- La₂RuAlO₆ (lanthanum ruthenium aluminum oxide) in I4/m, #87, biaxial ε∥ = +0.5%, (001) plane: DFT-LDA magnetization M 0.10 μ_B/atom
- monoclinic bismuth oxide, biaxial ε∥ = +3%, (010) plane: AM05 reciprocal of the direction-averaged inverse hole effective mass 1.212 m_e